Lu5Ir2 [C2/c], (001) face, d_slab = 10.4 Å by PBEsol → calculated band-gap energy 0.00 eV
LaCoNiAs2 [Cmme], substitutional Ga impurity at the As site (4-fold site), substitution level 1/12 by HSE06 → substitution energy 1.11 eV
Mo2GaC [R3m] by SevenNet-l3i5 (machine-learned potential) → elastic constant C44 54.61 GPa, Voigt-Reuss-Hill Poisson ratio ν_VRH 0.366, polycrystalline longitudinal sound velocity 5.308 km s⁻¹, v_t (polycrystal) 2.440 km s⁻¹, θ_D from the mean sound velocity 343.8 K
Zr2V3Pt [P63/mmc] by HSE06 → average DOS within approximately ±0.4 eV of the Fermi level 0.593 states/eV per atom
Cr3Si-type Mo3Pt by PBEsol → formation enthalpy -0.13 eV/atom
WMn2 [Fd-3m] by optB86b-vdW → average DOS within approximately ±0.4 eV of the Fermi level 1.306 states/eV per atom
Ta4VMo, film, in (110) orientation,, ~9 Å thick, outermost V replaced by Ti by r2SCAN → workfunction 4.78 eV
ZrPt2Se4Te2 [P3m1], neutral Zr vacancy, 36-atom cell, from the pure elements by PET-OMat-S (machine-learned potential) (remark: doubtful: it includes the strain energy of another functional's geometry) → formation enthalpy 4.32 eV
BaPt2Ga2 [P4/nmm], (100) surface, 4.4 Å film by PBEsol → workfunction 3.27 eV
Sr3PdP4 [Immm] by PBEsol → volume 23.7 Å3/atom
La2Cu3MnGe4 [C222], substitutional Si impurity at the Ge site (site 1 of 3), substitution level 1/12 by r2SCAN → substitution energy 0.03 eV
Au5AgGa [P4/mmm] by LDA → average DOS within approximately ±0.4 eV of the Fermi level 0.292 states/eV per atom
W5Ag [Cmmm] by PBEsol → average DOS within approximately ±0.2 eV of the Fermi level 0.897 states/eV per atom
ScNi6P4 [P-6m2], neutral Ni vacancy (11-fold site), 33-atom cell by PBEsol → average DOS within approximately ±0.4 eV of the Fermi level 0.524 states/eV per atom
monoclinic HfO2, (110) face, d_slab = 3.6 Å by LDA → ionization potential (IP) 6.91 eV
ordered PbSn2Se2.5Te0.5 [P3m1] by HSE06 → calculated maximum gap around the Fermi energy 0.449 eV, calculated energy separation between the highest filled and lowest empty states 0.449 eV